Computed values

PBE gives a sheet of Hf3TeSe2S3 (remark: doubtful: it includes the strain energy of another functional's geometry) an enthalpy of mixing from the two-dimensional end members HfSeS and HfTeS of the same structure type of 0.682 meV per atom.